Within PBE0-D3(BJ)//ωB97X-D3(BJ), the gas-phase dissociative electron attachment e⁻ + PtHMe(cod) → PtH(cod) + CH3⁻ (cod: 1,5-cyclooctadiene) (remark: not checked against measurements) is found to have a thermodynamic energy threshold E_thr at 0 K of 3.11 eV. Within CCSD(T)//ωB97X-D3(BJ), the gas-phase dissociative ionization e⁻ + AsCl2(NHtBu) → AsCl(NHtBu)⁺ + Cl + 2 e⁻ (remark: not checked against measurements) is found to have a thermodynamic energy threshold E_thr at 0 K of 10.02 eV. the gas-phase dissociative ionization e⁻ + SiCl2(NMe2) → SiCl2 + NMe2⁺ (rearranged) + 2 e⁻ was studied in r2SCAN-D4//ωB97X-D3(BJ) (remark: not checked against measurements), where its thermodynamic energy threshold E_thr at 0 K equals 8.32 eV. Within r2SCAN-D4//ωB97X-D3(BJ), the gas-phase dissociative electron attachment e⁻ + MoO2Cl2(thf) → MoOCl2(thf) + O⁻ (thf: tetrahydrofuran) (remark: not checked against measurements; a ground state's spin is unsure) is found to have a thermodynamic energy threshold E_thr at 0 K of 4.47 eV. Within B2GP-PLYP-D3(BJ)//ωB97X-D3(BJ), the gas-phase ion-pair formation e⁻ + Ru(acac)2(cod) → Ru(acac)(cod)⁺ + acac⁻ + e⁻ (acac: acetylacetonato, cod: 1,5-cyclooctadiene) (remark: not checked against measurements) is found to have a thermodynamic energy threshold E_thr at 0 K of 6.83 eV. Within r2SCAN-D4//ωB97X-D3(BJ), the gas-phase dissociative electron attachment e⁻ + CoCp(chd) → Co(chd) + Cp⁻ (chd: 1,3-cyclohexadiene) (remark: not checked against measurements; the double hybrid and the other functionals disagree; a ground state's spin is unsure) is found to have a thermodynamic energy threshold E_thr at 0 K of 2.83 eV. Within r2SCAN-D4//ωB97X-D3(BJ), the gas-phase dissociative ionization e⁻ + SiCl3(iPr-amd) → SiCl2(iPr-amd)⁺ + Cl + 2 e⁻ (iPr-amd: N,N'-diisopropylacetamidinato) (remark: not checked against measurements) is found to have a thermodynamic energy threshold E_thr at 0 K of 9.07 eV. the gas-phase ion-pair formation e⁻ + GaH(NMe2) → GaH⁻ + NMe2⁺ (rearranged) + e⁻ was studied in PBE0-D3(BJ)//ωB97X-D3(BJ) (remark: not checked against measurements), where its thermodynamic energy threshold E_thr at 0 K equals 7.31 eV. the gas-phase dissociative electron attachment e⁻ + MoO2H(iPr-amd) → MoO2(iPr-amd)⁻ + H (iPr-amd: N,N'-diisopropylacetamidinato) was studied in PBE0-D3(BJ)//ωB97X-D3(BJ) (remark: not checked against measurements), where its thermodynamic energy threshold E_thr at 0 K equals 1.33 eV. Within B2GP-PLYP-D3(BJ)//ωB97X-D3(BJ), the gas-phase ion-pair formation e⁻ + NiMe2(tmeda) → NiMe2⁻ + tmeda⁺ + e⁻ (tmeda: tetramethylethylenediamine) (remark: not checked against measurements; spin-contaminated) is found to have a thermodynamic energy threshold E_thr at 0 K of 7.50 eV. the gas-phase dissociative ionization e⁻ + Ti(iPr)Cl3 → Ti(iPr)Cl2 + Cl⁺ + 2 e⁻ was studied in CCSD(T)//ωB97X-D3(BJ) (remark: not checked against measurements; some of this molecule's thresholds have a large triples correction), where its thermodynamic energy threshold E_thr at 0 K equals 17.33 eV. Within PBE0-D3(BJ)//ωB97X-D3(BJ), electron-impact cracking of Cr(CO)5(PH3) gas to Cr(CO)5⁺ + PH3 + 2e⁻ (remark: not checked against measurements; the double hybrid and the other functionals disagree; a ground state's spin is unsure) is found to have a thermodynamic energy threshold E_thr at 0 K of 9.56 eV. Within CCSD(T)//ωB97X-D3(BJ), the gas-phase dissociative electron attachment e⁻ + TeCl(OtBu) → TeCl⁻ + OtBu (remark: not checked against measurements) is found to have a thermodynamic energy threshold E_thr at 0 K of 0.10 eV. the gas-phase dissociative ionization e⁻ + YH(NMe2)2 → YH(NMe2) + NMe2⁺ (rearranged) + 2 e⁻ was studied in ωB97M-V//ωB97X-D3(BJ) (remark: not checked against measurements), where its thermodynamic energy threshold E_thr at 0 K equals 9.48 eV. the gas-phase dissociative electron attachment e⁻ + CoCp(CO)(NMe3) → CoCp(NMe3)⁻ (as loosely held pieces) + CO was studied in r2SCAN-D4//ωB97X-D3(BJ) (remark: not checked against measurements; a ground state's spin is unsure), where its thermodynamic energy threshold E_thr at 0 K equals 2.10 eV. the gas-phase ion-pair formation e⁻ + ZnHPh → ZnH⁺ + Ph⁻ + e⁻ was studied in CCSD(T)//ωB97X-D3(BJ) (remark: not checked against measurements), where its thermodynamic energy threshold E_thr at 0 K equals 10.45 eV. Within B2GP-PLYP-D3(BJ)//ωB97X-D3(BJ), the gas-phase ion-pair formation e⁻ + TeH(NHtBu) → Te(NHtBu)⁺ + H⁻ + e⁻ (remark: not checked against measurements; a ground state's spin is unsure) is found to have a thermodynamic energy threshold E_thr at 0 K of 9.35 eV. the gas-phase dissociative electron attachment e⁻ + Mg(EtCp)(OH) → Mg(OH) + EtCp⁻ was studied in ωB97M-V//ωB97X-D3(BJ) (remark: not checked against measurements), where its thermodynamic energy threshold E_thr at 0 K equals 1.82 eV. Within B2GP-PLYP-D3(BJ)//ωB97X-D3(BJ), the gas-phase dissociative ionization e⁻ + BCl(NMe2) → BCl + NMe2⁺ (rearranged) + 2 e⁻ (remark: not checked against measurements) is found to have a thermodynamic energy threshold E_thr at 0 K of 9.52 eV. the gas-phase dissociative ionization e⁻ + Si(NEtMe)(OMe)2 → Si(NEtMe)(OMe) + OCH3⁺ (rearranged) + 2 e⁻ was studied in CCSD(T)//ωB97X-D3(BJ) (remark: not checked against measurements), where its thermodynamic energy threshold E_thr at 0 K equals 9.93 eV. the gas-phase dissociative electron attachment e⁻ + Ge(Me-amd)2 → Ge(Me-amd) + Me-amd⁻ (Me-amd: N,N'-dimethylacetamidinato) was studied in B2GP-PLYP-D3(BJ)//ωB97X-D3(BJ) (remark: not checked against measurements), where its thermodynamic energy threshold E_thr at 0 K equals 1.44 eV. Within r2SCAN-D4//ωB97X-D3(BJ), the gas-phase dissociative electron attachment e⁻ + Pd(NH2)(hfac) → Pd(hfac) + NH2⁻ (hfac: hexafluoroacetylacetonato) (remark: not checked against measurements) is found to have a thermodynamic energy threshold E_thr at 0 K of 1.71 eV. Within CCSD(T)//ωB97X-D3(BJ), the gas-phase dissociative electron attachment e⁻ + InMe(OSiMe3) → InMe + OSiMe3⁻ (remark: not checked against measurements) is found to have a thermodynamic energy threshold E_thr at 0 K of -0.31 eV. Within CCSD(T)//ωB97X-D3(BJ), the gas-phase dissociative ionization e⁻ + ZnMe2(NCMe) → ZnMe(NCMe)⁺ + CH3 + 2 e⁻ (NCMe: acetonitrile) (remark: not checked against measurements) is found to have a thermodynamic energy threshold E_thr at 0 K of 7.97 eV. the gas-phase dissociative ionization e⁻ + Rh(acac) → Rh⁺ + acac + 2 e⁻ (acac: acetylacetonato) was studied in CCSD(T)//ωB97X-D3(BJ) (remark: not checked against measurements; a large triples correction; a ground state's spin is unsure; an atom's spin-orbit lowering may be too small), where its thermodynamic energy threshold E_thr at 0 K equals 10.78 eV. Within B2GP-PLYP-D3(BJ)//ωB97X-D3(BJ), the gas-phase dissociative ionization e⁻ + NbPhF4 → NbPhF3⁺ + F + 2 e⁻ (remark: not checked against measurements) is found to have a thermodynamic energy threshold E_thr at 0 K of 12.38 eV. Within PBE0-D3(BJ)//ωB97X-D3(BJ), the gas-phase ion-pair formation e⁻ + Ti(NMe2) → Ti⁻ + NMe2⁺ (rearranged) + e⁻ (remark: not checked against measurements; a ground state's spin is unsure) is found to have a thermodynamic energy threshold E_thr at 0 K of 8.60 eV. Within B2GP-PLYP-D3(BJ)//ωB97X-D3(BJ), the gas-phase ion-pair formation e⁻ + CoCp(CO)(CNMe) → CoCp(CNMe)⁻ + CO⁺ + e⁻ (CNMe: methyl isocyanide) (remark: not checked against measurements; the double hybrid and the other functionals disagree) is found to have a thermodynamic energy threshold E_thr at 0 K of 16.10 eV. the gas-phase ion-pair formation e⁻ + TaO(OH)(OtBu)2 → Ta(OH)(OtBu)2⁺ + O⁻ + e⁻ was studied in ωB97M-V//ωB97X-D3(BJ) (remark: not checked against measurements), where its thermodynamic energy threshold E_thr at 0 K equals 12.04 eV. Within PBE0-D3(BJ)//ωB97X-D3(BJ), the gas-phase dissociative electron attachment e⁻ + ScCp2(SiH3) → ScCp(SiH3)⁻ + Cp (remark: not checked against measurements; a ground state's spin is unsure) is found to have a thermodynamic energy threshold E_thr at 0 K of 3.63 eV. the gas-phase ion-pair formation e⁻ + W(CO)5(SMe2) → W(CO)4(SMe2)⁻ + CO⁺ + e⁻ was studied in r2SCAN-D4//ωB97X-D3(BJ) (remark: not checked against measurements), where its thermodynamic energy threshold E_thr at 0 K equals 14.17 eV. Within ωB97M-V//ωB97X-D3(BJ), the gas-phase dissociative ionization e⁻ + La(SMe)3 → La(SMe)2 + SMe⁺ (rearranged) + 2 e⁻ (remark: not checked against measurements) is found to have a thermodynamic energy threshold E_thr at 0 K of 11.76 eV.